zinc-blende GeSi (F-43m), silicon-site aluminum | r2SCAN | Q_Bader(Al), q = -1: 1.98 e
rutile MgF2 (P4_2/mnm), magnesium-site aluminum | r2SCAN | Q_Bader(Al), q = +1: 2.65 e
α-AlF3 (01-12) surface with one additional AlF3 unit on it, added Al atom (originally bonded to 5 F) carrying 1 acac (the surface has 1 F fewer), lateral cell area of 1.92 nm² | r²SCAN+rVV10 (remark: a state may be metastable) | atomic charge of Al from Bader analysis: 2.63 e | total Bader charge on the ligands: -0.80 e | Δz(Al), outward positive: -0.20 Å | d_min(Al–surface): 1.84 Å | CN of Al to the surface (remaining bonds, excluding ligands): 4
Al on W's site in a stack of monoclinic HfO2(010) between W(110) electrodes with 5.6 more O per nm², interface 1, first electrode layer from the oxide, 1 oxygen and 10 tungsten neighbours, N = 9.4×10¹³ cm⁻² | PBEsol (remark: one site in one model) | net atomic charge of Al from Bader analysis: 1.45 e
Al on Ta's site in a stack of monoclinic HfO2(001) between TaC(001) electrodes, in the electrode's outer plane at interface 1, at a site bonded to 5 C + 1 O, 7.5×10¹³ per cm² | LAK (remark: one site in one model; includes another atom's leaving its site) | net atomic charge of Al from Bader analysis: 2.40 e
fluorinated α-Al2O3 (0001) surface with an F coverage of 15.3 nm⁻², top Al atom (originally bonded to 3 O and 3 F) carrying 2 Me2amd (the surface has 2 F fewer; Me2amd = N,N'-dimethylacetamidinate), lateral cell area of 1.37 nm² | r²SCAN+rVV10 | atomic charge of Al from Bader analysis: 2.56 e | total Bader charge on the ligands: -1.59 e | Δz(Al), outward positive: 2.71 Å | d_min(Al–surface): 1.77 Å | CN of Al to the surface (remaining bonds, excluding ligands): 1
amorphous AlOF, top Al atom (originally bonded to 4 F and 2 O) carrying 3 Br (the surface has 3 F fewer), in a rebuilt form of the surface, 1.39 nm² cell | r²SCAN+rVV10 (remark: a state may be metastable; one site of one small amorphous model) | atomic charge of Al from Bader analysis: 2.53 e | total Bader charge on the ligands: -2.36 e | Δz(Al), outward positive: -0.12 Å | d_min(Al–surface): 1.82 Å | CN of Al to the surface (remaining bonds, excluding ligands): 3
Al-for-Ti substitution in the TiN(001)/a-Al2O3/TiN(001) stack, interface 1, first electrode layer from the oxide, 5 nitrogen and 1 oxygen neighbours, N = 8.6×10¹³ cm⁻² | LAK (remark: one site in one model) | net atomic charge of Al from Bader analysis: 2.55 e
HfO2 (Pca21), Al on Hf's site | r2SCAN | Q_Bader(Al), q = +1: 2.60 e | Q_Bader(Al), q = -1: 2.59 e
aluminum on nitrogen's site in a stack of monoclinic ZrO2(010) sandwiched between TiN(001) electrodes with 5.5 more oxygen atoms per nm², 2.0 Å from the electrode's outer plane at interface 1, at a site bonded to 5 Ti, 9.2×10¹³ per cm² | PBEsol (remark: one site in one model; the defect moves or rebonds away from this site; includes another atom's leaving its site) | net atomic charge of Al from Bader analysis: 2.53 e
Al-for-N substitution in the TiN(001)/a-HfO2/TiN(001) stack, 2.6 Å from the electrode's outer plane at interface 1, at a site bonded to 5 Ti, 8.6×10¹³ per cm² | PBEsol (remark: one site in one model; the defect moves or rebonds away from this site) | net atomic charge of Al from Bader analysis: 2.44 e
Al-for-N substitution in a metal-insulator-metal structure of orthorhombic Hf0.5Zr0.5O2 with TiN(111) contacts, outermost electrode layer at interface 1, site coordinated by 6 Ti, 6.3×10¹³ cm⁻² | HSE06 (remark: one site in one model; the defect moves or rebonds away from this site; includes another atom's leaving its site; includes a false magnetism of the electrode) | net atomic charge of Al from Bader analysis: 0.53 e